Computed values

| compound | symmetry | system | functional | remark | surface energy [J/m²] |
|---|---|---|---|---|---|
| C40 NbGe2(0001) surface | - | d_slab = 13.5 Å | r2SCAN+SOC | doubtful: it includes the strain energy of another functional's geometry | 1.9 |
| V5W4Cr | P4/mmm | (101) surface, 11.8 Å film | r2SCAN+rVV10 | - | 3.8 |